At the RPBE level, the (010) surface of CrB-type YGe [Cmcm] shows a H adsorption energy (RPBE) of -0.35 eV.